Crystal  Symmetry  System  Theory  Remark  Formation energy [eV]
Zr3Ge3N8  C2  neutral interstitial Cu, pure-element reservoirs, 28-atom supercell  SCAN  doubtful: it includes the strain energy of another functional's geometry  2.52
Au3Rb2KSb2  R-3m  neutral Au-site vacancy, pure-element reservoirs, 32-atom supercell  rSCAN  doubtful: it includes the strain energy of another functional's geometry  1.00
Si2CGe  P-4m2  neutral C-on-Ge antisite, 32-atom cell, from the pure elements  PBEsol  doubtful: it includes the strain energy of another functional's geometry  -0.21
IrO2  P42/mnm  neutral O interstitial, 24-atom cell, Ir-rich  SCAN  doubtful: it includes the strain energy of another functional's geometry  4.83
WSeTe  P-6m2  neutral W-on-Se antisite defect, pure-element reservoirs, 24-atom supercell  rev-vdW-DF2  -  5.63
NbSiP  P4/nmm  neutral P-site vacancy, pure-element reservoirs, 24-atom supercell  SevenNet-l3i5 (machine-learned potential)  -  2.61
MgZn3O4  P3m1  neutral Mg interstitial, under -2% of biaxial strain in the (0001) plane, 32-atom cell, from the pure elements  PBEsol  -  1.41
LaYO3 (lanthanum yttriate)  P1  neutral interstitial H, pure-element reservoirs, 30-atom supercell  PBE  -  2.02
Al3CuPt  P3m1  neutral Pt-site vacancy, pure-element reservoirs, 30-atom supercell  optB88-vdW  doubtful: it includes the strain energy of another functional's geometry  2.95
SnHfS3Se  P3m1  neutral S-on-Sn antisite defect, pure-element reservoirs, 24-atom supercell  r2SCAN+D3(BJ)  -  3.24
MoWNb2Se8  Pmm2  neutral Nb-site vacancy (site 2 of 2), pure-element reservoirs, 24-atom supercell  PET-OMat-S (machine-learned potential)  doubtful: it includes the strain energy of another functional's geometry  5.05
delafossite copper indium oxide  -  neutral O self-interstitial, pure-element reservoirs, 28-atom supercell  PBEsol  -  -0.41
HfTiCN  R3m  neutral Hf-site vacancy, pure-element reservoirs, 64-atom supercell  PET-OMAD-S (machine-learned potential)  -  5.62
ordered Sc0.75Al0.25N  Pm-3m  neutral N-site vacancy (next to 2 Al and 4 Sc), pure-element reservoirs, 32-atom supercell  PBEsol  -  3.26
YNbO4 (yttrium orthoniobate)  P21  neutral O-site vacancy (next to 2 Nb, 4 O and 2 Y), pure-element reservoirs, 24-atom supercell  PBE  doubtful: it includes the strain energy of another functional's geometry  4.95
Sc4YN5  Immm  neutral N-site vacancy (site 1 of 3), pure-element reservoirs, 30-atom supercell  optB88-vdW  doubtful: it includes the strain energy of another functional's geometry  3.93
ordered Ge1.5Si1.5N4  P-6  neutral N-site vacancy (next to 2 Ge and 1 Si), pure-element reservoirs, 28-atom supercell  PBE+D3(BJ)  doubtful: it includes the strain energy of another functional's geometry  3.11
ScAlO3 (scandium orthoaluminate)  R32  neutral O-site vacancy (next to 2 Al), pure-element reservoirs, 40-atom supercell  WC  doubtful: it includes the strain energy of another functional's geometry  6.92
SnSSe  P3m1  neutral interstitial O, pure-element reservoirs, 24-atom supercell  MACE-MPA-0+D3(BJ) (machine-learned potential)  -  -0.65
MgPbO2  P4/nmm  neutral Pb vacancy, 32-atom cell, from the pure elements  r2SCAN  doubtful: it includes the strain energy of another functional's geometry  4.93
PtNa2C2  P-3m1  neutral Na-site vacancy, pure-element reservoirs, 30-atom supercell  PBE  -  1.95
VZrSe4  Pc  neutral vanadium self-interstitial, pure-element reservoirs, 24-atom supercell  PBEsol  -  -0.57
Ga3P2As  I-4m2  neutral As vacancy, 30-atom cell, from the pure elements  PBEsol  doubtful: it includes the strain energy of another functional's geometry  2.40
fluorite-type Al2Cu  Fm-3m  neutral Al-on-Cu antisite, 24-atom cell, Al-rich  SCAN  doubtful: it includes the strain energy of another functional's geometry  0.69